WC predicts that TiMnFe2Ir2Al2 in P-4m2, no. 115 has a DOS within ~0.2 eV of E_F of 0.571 states/eV per atom, a degree of spin polarisation around E_F of 85.23 % and a largest local magnetic moment (spin contribution) of 2.810 Bohr magnetons.

r²SCAN gives Co4AgTi5 in P4/mmm, no. 123 a DOS within ~0.2 eV of E_F of 0.618 states/eV per atom, a degree of spin polarisation around E_F of 59.24 % and a largest local magnetic moment (spin contribution) of 1.363 Bohr magnetons.

TM gives PtAuO2 in P2/m, no. 10 (-2% uniaxial strain parallel to [001]) a DOS within ~0.2 eV of E_F of 0.381 states/eV per atom.

WC predicts that U2NiZnSn2 in P-6m2 (+3% biaxial strain in the (0001) plane) has a DOS within ~0.2 eV of E_F of 1.301 states/eV per atom, a degree of spin polarisation around E_F of 28.28 % and a largest local magnetic moment (spin contribution) of 2.085 Bohr magnetons.